DFT results

When fcc Rh Σ3(112)[1-10] symmetrical tilt grain boundary with Nb solute (solute swapped for a Rh atom 0.5 Å from the plane of the boundary, one per 0.71 nm² of boundary area) is calculated with DFT (r2SCAN) (remark: this method missed its lab check), the segregation energy from substitutional solution in bulk rhodium (negative when the solute is bound) is 0.15 eV. We ran DFT (PBEsol) on the band of the Si-H stretch of SiH2 bonded to N and O (the higher in wavenumber of 2 such; one mode per cell) at the reacting site before the step O-SiH2(NHtBu)* + H2O → O-SiH2(OH)* + tBuNH2 (earlier: SiH2(NHtBu)2 binds at O-H and loses NHtBu as tBuNH2) on amorphous InGaZnO4 with 6.9 OH per nm² (1.2 nm² cell) (remark: such values missed their lab check in r2SCAN+rVV10; one small patch, and a learned potential made the glass) and found that its band position (harmonic approximation) is 2176 cm-1. We ran rev-vdW-DF2 on Ru in place of one Ni atom 1.4 Å below the Al-terminated NiAl(100) surface (remark: this method missed its lab check on pure metals) and found that its segregation energy E_seg with respect to the same type of site at a depth of 4.3 Å (negative if this site is favoured) is -0.24 eV. When the titanium-oxygen pair (Ti_{Si}–O_{C}) in 4H-SiC (4H polytype, charge +1, spin 1/2, on the hexagonal site of C and the quasi-cubic site of Si, about Cs symmetry, nucleus: C with 3 Si at 1.85 to 1.86 Å and 1 Ti at 2.14 Å, 2.14 Å from the atom with the most spin) is calculated with hybrid DFT (HSE06), the smallest-magnitude principal value of the ¹³C hyperfine tensor is -15.2 MHz, the intermediate-magnitude principal value of the ¹³C hyperfine tensor is -16.3 MHz, the principal ¹³C hyperfine coupling constant of largest magnitude is -18.2 MHz and the core-polarization contribution to the ¹³C isotropic hyperfine coupling constant is 1.44 MHz. We ran HISS on carbon on the oxygen site (C_{O}) in ordered Hf0.5Zr0.5O2 [#7] (O site, 1 Hf + 2 Zr neighbours at a mean 2.11 Å, net moment 1 μB at charge +1 and 0 μB at charge 0, metastable form at charge +1) (remark: one charge is never the lowest (negative U); the host also self-traps holes; such values missed their lab check) and found that its emission linewidth at 0 K for hole capture by the 0 charge state is 0.55 eV. When cleavage fracture on (100) planes in ZrSi2 [#63] (C49-type (c < a < b setting), cleavage splitting one atomic layer between both surfaces, terminations of 1 Zr + 1 Si and 1 Zr + 3 Si per surface cell) is calculated with DFT (r2SCAN) (remark: r2SCAN probably overstates the clean faces' magnetism; this cut was chosen for its relaxed work, and a flat one may break fewer bonds), the maximum local magnetic moment at a rigid opening of 2.6 Å is 0.18 μ_B, the maximum local magnetic moment at a rigid opening of 3.6 Å is 0.20 μ_B and the largest magnetic moment on any atom after complete rigid separation is 0.22 μ_B. We ran PBEsol ΔSCF on r2SCAN+rVV10 geometries on a surface O atom (bonded to 2 Ta, and to Ti of the adsorbate; 2.6 Å below the adsorbate-free surface's top heavy atom) beside the adsorbed product of the step O-H* + Ti(OiPr)4 → O-Ti(OiPr)3* + iPrOH on OH-terminated amorphous Ta2O5 (4.7 OH nm⁻²) (adsorbed at an areal density of 0.79/nm²) (remark: its lab check passed, but had no case like this; one small patch, and a learned potential made the glass; the surface is metastable, as it has a lower form; the product may have lower forms) and found that its BE(O 1s) relative to E_vac of the surface prior to adsorption (single-line experimental calibration) is 535.58 eV and its O 1s chemical shift referenced to the substrate's own O 1s line is 0.24 eV. When silver diffusing by the vacancy mechanism in TiSi2 [#63] (substituting for Si, with an Si vacancy partner, cell setting a < c < b) is calculated with PBEsol on r2SCAN geometries (remark: not checked against measurements), the solute–vacancy binding energy (positive = attractive) is -0.18 eV. When a Zn atom (bonded to 4 O at 1.99 to 2.05 Å) in amorphous In-Zn mixed oxide with a molar In-to-Zn ratio of 1:1 (defect-free, melt-quenched sample 7) is calculated with LAK on r2SCAN geometries (remark: such values missed their lab check; a learned potential made the glass), the ⁶⁷Zn NMR quadrupolar coupling parameter C_Q is -15.8 MHz. We ran hybrid DFT (HSE06) on O2 as a molecular interstitial in an amorphous oxide with cation composition In:Ga = 1:5 (remark: a learned potential made the glass; not checked against measurements, and a related check on crystals missed) and found that its void-adjacent-site standard deviation of the effective U is 0.37 eV. We ran RPBE//rev-vdW-DF2 on MoBr4* on CH3-precovered Mo(110), 7.1 CH3 nm⁻² (cell cross-section 1.12 nm^2) (remark: the same calculation in rev-vdW-DF2 missed its lab check on clean surfaces) and found that its adsorption energy, with more negative values meaning stronger binding is 1.40 eV. When an ordered monolayer of the carboxylic acid C11H5F17O2 (R-COOH → RCOO* + ½ H2, R = 1H,1H,2H,2H-perfluorodecyl) on Ag(111) (clean surface) (1-molecule cell, 3.47 molecules/nm²) is calculated with rev-vdW-DF2 (remark: this kind of calculation missed its lab check), the monolayer height, measured from the uncoated surface's highest atom to the molecules' highest atom with H omitted is 14.6 Å. We ran DFT (r2SCAN) on the germanium-boron pair (Ge_{Si}–B_{Si}) in alpha-quartz SiO2 [#154] (net spin moment: 2 μB for charge +1, 1 μB for charge 0, metastable defect configuration for charge 0) (remark: one charge would lose its carrier to a band; such values missed their lab check) and found that its effective phonon energy ħΩ in charge state +1, along the +1/0 configuration coordinate is 17 meV, its structural relaxation energy of the q = 0 state from the atomic positions of the q = +1 state is 0.64 eV, its SHR in charge state 0, from the geometry of charge state +1 is 15, its effective phonon energy ħΩ in charge state 0, along the +1/0 configuration coordinate is 26 meV and its emission FWHM at 0 K for electron capture in charge state +1 is 0.53 eV. When tungsten on the hafnium site (W_{Hf}) in ferroelectric orthorhombic HfO2 (M_tot = 2 μ_B at q = 0, M_tot = 3 μ_B at q = -1) is calculated with hybrid DFT (HSE06) (remark: such values missed their lab check), the emission linewidth at 0 K for hole capture by the -1 charge state is 0.48 eV. When the antipolar Pbca phase of HfO2 with Sr substituted on 3.12% of the cation sites and 1.56% of the O sites vacant for charge compensation (on a (001) polar-phase template at +2% epitaxial strain, in its own energetically favored orientation, one Hf31SrO63 quasirandom configuration) is calculated with r2SCAN+rVV10 (remark: not checked against measurements), the total energy relative to the ferroelectric orthorhombic (Pca2_1) film is -33.2 meV per formula unit. We ran LAK on r2SCAN geometries on an H atom (neighbours Ga at 1.60 Å (which has 3 O), Ga at 1.98 Å (4 O); nearest O at 2.62 and 2.64 Å) at an O vacancy holding two H (charge 0; as two H on metals; the missing O was bonded to 3 Ga; nearest metals Ga at 1.7 Å, Ga at 2.1 Å, Ga at 2.9 Å, Ga at 3.2 Å and Ga at 3.5 Å) in Ga2O3 in the amorphous phase (remark: such values missed their lab check, which had only other elements; a learned potential made the glass) and found that its ²H quadrupole coupling C_Q (eQV_zz/h) is 0.073 MHz and its asymmetry parameter η of the electric field gradient tensor is 0.29. When the reaction Hf(N2H4)2* + 4 F* → Hf vacancy + HfF4(N2H4)2(g) at a top Hf atom (originally bonded to 6 F) on (100) surface of HfF4 (1.52 nm^2 surface supercell) is calculated with HSE06-D3(BJ)//r2SCAN+rVV10 (remark: not checked against measurements), the ΔE_des of the etch product is 4.15 eV. We ran ωB97X-D3(BJ) on the gas-phase reaction between SnCl2 and SiF2 yielding the insertion product Sn(SiClF2)Cl and found that its Sn–Cl bond distance (reacting bond, first reactant) is 2.35 Å, its BO_Mayer(Sn–Cl) of the reacting bond in reactant 1 is 1.01 and its Hirshfeld partial charge on the Sn atom of the first reactant is 0.49 e. We ran hybrid DFT (HSE06) on an O vacancy in amorphous In-Ga-Zn oxide (In:Ga:Zn = 4:1:1) (mean over 7 sites with 4 In around the O site, Fermi level at the conduction band minimum, against ½O2) (remark: a learned potential made the glass; not checked against measurements; some of its traps are shallow in r2SCAN, and may ionise in a larger cell; at some sites another trap is over 1 eV lower) and found that its ΔEf (charge 0) is 3.40 eV. We ran r2SCAN+rVV10//rev-vdW-DF2 on the Si3H8* → SiH3SiH2SiH2* + H* step on PtSi(011) with Si termination, axes b < a < c, and 6.3 Cl per nm² preadsorbed (cell cross-section 1.58 nm^2) (remark: not checked against measurements; the surface itself rearranges) and found that its surface reaction energy ΔE, each adsorbate in its own cell is 0.06 eV. When the reaction C-C + HBr → C-Br + H-C of one molecule with one C-C bond in hydrogenated amorphous carbon (a-C:H) with 36% H (modelled as C96H54) (at one 1.58 Å bond picked for a low transition state, with the attacked C bonded to 1 H and 2 C, and the leaving C to 4 C at angles of 91°, 113° and 133° to the bond) is calculated with rev-vdW-DF2 on r2SCAN+rVV10 geometries (remark: the same calculation in r2SCAN+rVV10 missed its lab check on reaction energies; the glass is a bond-switching model; the search may have missed a lower form), the ΔEr with respect to the isolated gas molecule and the empty glass host (exothermic if < 0) is -0.96 eV. When an O atom (neighbours Ga at 1.88 Å (which has 5 O), In at 2.08 Å (5 O), In at 2.10 Å (6 O)) in amorphous indium gallium zinc oxide with an atomic ratio of In:Ga:Zn = 3:2:1 (defect-free, melt-quenched sample 8) is calculated with HSE06 ΔSCF on r2SCAN geometries (remark: not checked against measurements; a learned potential made the glass), the O 1s core-level shift (CLS) from the mean O binding energy in the pristine film is -0.48 eV. We ran hybrid DFT (HSE06) on iron on the lanthanum site (Fe_{La}) in A-La2O3 (M_tot = 5 μ_B at q = 0, M_tot = 4 μ_B at q = -1) and found that its mass-weighted displacement ΔQ between charge states 0 and -1 is 5.23 amu^½ Å and its maximum atomic displacement between charge states 0 and -1 is 0.80 Å. When a Si atom (bonded to 4 N at 1.71 to 1.87 Å; 1.9 Å from the defect's centre; 1.2 Å into the amorphous Si3N4 from the interface at the N face (000-1) of Al0.25Ga0.75N) at an N dangling bond (backed by two Ga and one Al) (charge -1; 0.7 Å into the Al0.25Ga0.75N from the interface at the N face (000-1) of Al0.25Ga0.75N) in a stack of Al0.25Ga0.75N/Si3N4 heterostructure formed on the polar surfaces of Al0.25Ga0.75N is calculated with r2SCAN ΔSCF on HSE06 geometries (remark: atoms' shifts narrowly missed their lab check; one small model of the interface; the defect has rebonded away from its first site; the frozen core made Si's shifts 12% too large in test molecules), the Si 2p core-level shift with respect to the mean binding energy in the interior of a-Si3N4 without the defect is -0.57 eV.